[PBEsol] triclinic CoSnCl5F (#1), at 2 GPa: net magnetic moment μ = 0.4 Bohr magnetons per atom
[evGW@r2SCAN] orthorhombic ordered Ga0.25Sc0.25In0.5N (#65): theoretical minimum direct band gap = 1.839 eV
[r2SCAN] ZnSiN2 (I-42d): volume per atom = 10 A^3/atom
[r2SCAN] hexagonal Pd2Cu3In3 (#189), on the lattice of Pd2Au3In3: ⟨dNN⟩ = 2.711 Å, average nearest-neighbor distance at the 12-coordinate Cu site = 2.997 Å
[Stillinger-Weber (force field)] orthorhombic ordered Cd0.5Zn0.5S0.25Te0.75 (#25): lowest Γ-point phonon frequency excluding acoustic modes (imaginary reported as negative) = 52.65 cm^-1
[LDA] TaV2W3 (Amm2) (remark: doubtful: it includes the strain energy of another functional's geometry): formation energy = 0.0 eV atom⁻¹
[r2SCAN] CoNiTe2O2 (P4mm), +1.2% biaxial strain in the (001) plane (remark: doubtful): lowest Γ-point phonon frequency excluding acoustic modes (imaginary reported as negative) = -37.56 cm^-1
[PBEsol] W3Al (Pm-3n): bulk elastic modulus = 270 GPa